First-principles data

r2SCAN meta-GGA predicts that Ba4O3F (space group Pm-3m) has a plasma frequency of 3.45 eV, a square root of the mean-square Fermi velocity of 6.40 ×10⁵ m/s and a product of resistivity and mean free path of 26.9 ×10⁻¹⁶ Ω m².

r²SCAN+rVV10 predicts that Cs3TbDy2Se6 (space group C2/m) has an energy separation between the two highest valence bands of 0.00 eV.